When a (110)-oriented tetragonal AgMgBa4Si2 surface in I4/mcm is calculated with DFT-r2SCAN, the γ_surf is 0.4 J m⁻².
When the (211) surface of LiGaSiSe4 in I-4 is calculated with DFT-r2SCAN (remark: may be polar), the γ_surf is 0.5 J m⁻².
When BaZnSi3 in Pnma is calculated with r2SCAN+rVV10, the formation energy is -0.3 eV atom⁻¹.
We ran r2SCAN+rVV10 on hexagonal Hf2NiGeTe5 in P63/mmc and found that its net spin moment is 0.0 μ_B/atom.
We ran DFT-r2SCAN on Gd4O5 in P42mc and found that its calculated direct band gap is 0.36 eV.
When monoclinic GaCoGeO5 in Cc is calculated with r2SCAN+U, the calculated band-gap energy is 2.3 eV.
When trigonal Zr2SrO5 in P-3 is calculated with DFT-r2SCAN, the formation energy is -3.4 eV atom⁻¹.
We ran DFT-r2SCAN on cubic KCs2As in F-43m and found that its bulk modulus B_0 is 15 GPa.
When K3DyF6 in P-3m1 is calculated with DFT-HSE06 (remark: 4f levels left out), the calculated direct band gap is 8.18 eV and the calculated electronic band gap E_g with SOC included is 8.16 eV.
When Fe2O3 in C2/m is calculated with r2SCAN+U+rVV10, the calculated band-gap energy is 1.6 eV. Experiment gives Fe2O3 (hematite, R-3c) a band gap of 2.3 eV (298 K, n-type).
We ran DFT-r2SCAN on monoclinic SnYSr2N3 in P21/m and found that its calculated band-gap energy is 0.9 eV.
When orthorhombic Mn2Mg3N4 in Pnma is calculated with DFT-r2SCAN, the cell volume per atom is 10 Å³/atom.